clean amorphous Al$_{2}$O$_{3}$, surface Al atom (bonded to 4 O, and to Cl of the adsorbate; 1.0 Å below the adsorbate-free surface's top heavy atom) beside reacted SiCl4 (split into Cl2Si (on O) and 2 × Cl (on Al)), θ = 0.90 nm⁻²
functional: r2SCAN ΔSCF on r2SCAN+rVV10 geometries
remark: its lab check passed, but had no case like this; one small patch, and a learned potential made the glass; other products may be lower
Al 2p3/2 CLS relative to the substrate component: 0.74 eV
ΔBE_initial(Al 2p3/2) vs. substrate peak: 0.75 eV
final-state (screening) contribution to the Al 2p3/2 binding energy shift from the substrate line: -0.01 eV